rhombohedral perovskite lanthanum aluminate, Mg–N complex (Mg_Al–N_O), lowest-energy configuration for each charge state; HSE06 hybrid DFT (remark: rough, as the host's stress is far from linear; the supercell may bias an open shell's anisotropy; not checked against measurements); thermodynamic transition level ε(+3/+2) relative to the valence band maximum at a hydrostatic volumetric strain of -1.5%: 1.237 eV; thermodynamic transition level ε(+3/+2) relative to the valence band maximum at a hydrostatic volumetric strain of +1.5%: 1.251 eV; ε(+3/+2) − E_VBM at +2% biaxial (001) strain: 0.905 eV; ε(+3/+2) − E_VBM for the lowest-energy orientation under [100] uniaxial stress at -1% strain: 1.344 eV; ε(+3/+2) − E_VBM for the lowest-energy orientation under [100] uniaxial stress at +1% strain: 1.246 eV
adsorbed Al(CH3)3I → adsorbed Al(CH3)3 + adsorbed I on θ-CuAl2(101) with Al/Cu termination; harmonic transition-state theory on r2SCAN+rVV10//rev-vdW-DF2 (remark: the same calculation in rev-vdW-DF2 missed its lab check on barriers; only an estimate, as no saddle converged); log10 k_fwd (s⁻¹) at 200 °C: 11.7; log10 k_fwd (s⁻¹) at 300 °C: 11.9; log10 k_fwd (s⁻¹) at 400 °C: 12.0; log10 of the reverse rate constant in s⁻¹ at 300 °C, per site at unit coverages: 7.5
reaction MoCp(CO)2(NO)* → Mo(CO)2(NO)* + (Cp)* on Mo(110) precovered with 9.1 CO per nm², periodic surface cell of 1.75 square nanometres; r2SCAN+rVV10//rev-vdW-DF2 (remark: the same calculation in rev-vdW-DF2 missed its lab check on clean surfaces' barriers; an adsorbed state may be short-lived; a lower path may have been missed; only an estimate, as no saddle converged); activation barrier relative to the adsorbed reactant: 4.86 eV
MgZnSe2 (space group P-4m2), Hf on Zn's site, an ordered alloy; r2SCAN+rVV10 with HSE06 band edges; zero-phonon line (ZPL) for hole capture at q = +1: 1.96 eV; dFC (hole capture, initial charge state +1): 0.28 eV; average vibrational quantum for hole capture by a center of charge +1: 28 meV; lower bound on the Huang–Rhys factor S for hole capture in charge state +1: 10.1; classical barrier for nonradiative hole capture in charge state +1: 2.50 eV; PL FWHM (300 K, hole capture, initial charge +1): 0.30 eV
orthorhombic nickel monosilicide (space group Pnma), C bound to the Ni vacancy, C with 4 Si and 1 Ni neighbors, including vacancy formation, C and Ni chemical potentials from diamond and pure Ni; PBEsol on rescaled r2SCAN geometries (remark: not checked against measurements); solution energy without ZPE correction: 3.53 eV
the aqueous equilibrium [Cr(C2H8N2)(H2O)4]³⁺ ⇌ [Cr(C2H8N2)(OH)(H2O)3]²⁺ + H⁺, ligand, in any protonation state: ethylenediamine; ωB97M-V/SMD//B3LYP-D4 with 12 explicit outer waters (remark: this method missed its lab check; the method's mean absolute error on like measurements is 1.6 log units); acid ionization constant (pK_a) at 25 °C: 1.4; standard Gibbs free energy of reaction at 25 °C: 8.3 kJ/mol
interstitial B at the NiAl(110)/N-terminated wurtzite AlN(000-1) coincidence interface, 1 solute per 0.93 nm², 8:11 surface unit cell match, twist angle 12.4°, AlN strain 3.7% and -2.7%; r2SCAN meta-GGA (remark: not checked against measurements; an idealized interface, with no sites tried inside the AlN); segregation energy at the most stable site, relative to an interstitial site in bulk NiAl (negative = favourable): -2.92 eV
gaseous FeCpCl, name: chloro(cyclopentadienyl)iron; CCSD(T)//ωB97X-D3(BJ) (remark: not checked against measurements; a ground state's spin is unsure); first adiabatic ionization energy: 8.45 eV
hydroxylated (001) face of monoclinic-phase ZrO2 bearing 7.5 bridging OH groups per square nanometer, Ti atom (in C9H21O3Ti; bonded to 3 O, and to 3 O of the surface) of the adsorbed product of the step O-H* + Ti(OiPr)4 → O-Ti(OiPr)3* + iPrOH, surface coverage 0.93 nm⁻²; r2SCAN ΔSCF on r2SCAN+rVV10 geometries (remark: not checked against measurements; the product may have lower forms; less sure for a transition metal in a compound); core-level Ti 2p3/2 binding-energy shift (relative to Ti bonded to 4 O in gaseous Ti(OiPr)4): 0.20 eV; initial-state part of the Ti 2p3/2 shift (relative to Ti bonded to 4 O in gaseous Ti(OiPr)4): 1.43 eV; final-state (screening) part of the Ti 2p3/2 shift (relative to Ti bonded to 4 O in gaseous Ti(OiPr)4): -1.23 eV
the reactant complex of the gas-phase insertion TiF4 + SiHCl → Ti(SiHClF)F3, singlet; ωB97X-D3(BJ); Ti-F internuclear distance for the bond broken in going from reactants to products: 2.08 Å; Mayer bond index of the Ti-F bond that the reaction cleaves: 0.33; distance between the Ti and Si atoms that become bonded in the reaction: 3.20 Å; Mayer bond order (MBO) of the Ti–Si bond created during the reaction: 0.03; distance between the Si and F atoms that become bonded in the reaction: 1.77 Å; Mayer bond order (MBO) of the Si–F bond created during the reaction: 0.65
B-doped diamond (Fd-3m) with [B] = 1.4×10²¹ cm⁻³ (0.781 at.% on C sites), neutral dopants arranged periodically, fixed undoped r2SCAN cell, without spin-orbit interaction; HSE06 on r2SCAN geometries (remark: not checked against measurements); εv − εF: 0.340 eV; depth of the Fermi level below the CBM: 5.473 eV
β-ZrF4(100) + 1 ZrF4 unit, ligand transfer F* + AlCl(CH3)2 → Cl* + AlF(CH3)2, which hands Cl to the added Zr atom (originally bonded to 6 F; already with 2 Cl in place of as many F), in-plane supercell area: 1.54 nm2; rev-vdW-DF2//r2SCAN+rVV10 (remark: r2SCAN+rVV10 missed its lab check on barriers; a higher saddle may lie on the way; a lower path may exist; the barrier may be largely the molecule's release from another site); ΔE‡ relative to the adsorbed state: 1.04 eV; energy of the transition state relative to the isolated reactants: -0.38 eV; Ea,rev (from the adsorbed products): 0.42 eV; max_(i<j) (Ej − Ei) along the reaction path, including desorption: 1.54 eV
free-standing (101) slab of nonpolar orthorhombic (Pbcn) Hf0.5Zr0.5O2 with 8 cation layers, indexed using lattice parameters 4.9, 5.7 and 5.2 Å, alternating planes of hafnium and zirconium, uptake of 3 H2O per 41 Å² cell on each face; r2SCAN+rVV10 (remark: this method missed its lab check); surface formation energy (mean of both faces, relative to the crystal and free H2O at 0 K): -0.06 J/m²
gas-phase ligand-exchange reaction SiBr(CH3)3 + Al(CH3)3 → Si(CH3)4 + Al(CH3)2Br; transition-state theory with Eckart tunneling on PW6B95-D3(BJ)//ωB97X-D3(BJ) (remark: not checked against measurements); log10 of the bimolecular rate constant in cm³/(molecule·s) at 100 °C (high-pressure limit): -27.3; log10 of the bimolecular rate constant in cm³/(molecule·s) at 200 °C (high-pressure limit): -24.8; log10 of the bimolecular rate constant in cm³/(molecule·s) at 300 °C (high-pressure limit): -23.1; log10 of the bimolecular rate constant in cm³/(molecule·s) at 400 °C (high-pressure limit): -21.9
HfO2 (space group Pca21), interstitial O next to interstitial O, charge +2, at a 3-fold site of O, C1 symmetry; r2SCAN meta-GGA; bond length O-O (the 3rd shortest at the defect): 1.479 Å; O–O interatomic distance ranked 2nd shortest at the defect: 1.465 Å; length of the defect's shortest O-O bond: 1.461 Å; net integrated spin magnetization: 0 Bohr magnetons
hexagonal La2O3 (space group P-3m1), Co on La's site, charge 0, spin 2, about Cs symmetry, nucleus: O with 1 Co at 1.95 Å and 3 La at 2.35 to 2.36 Å, 1.95 Å from the atom with the most spin; r2SCAN on HSE06 geometries (remark: in a test radical the isotropic part was over 25% off the all-electron value); isotropic hyperfine parameter a for ¹⁷O: -15.6 MHz; anisotropic ¹⁷O hyperfine coupling constant b (A∥ = a + 2b): -4.86 MHz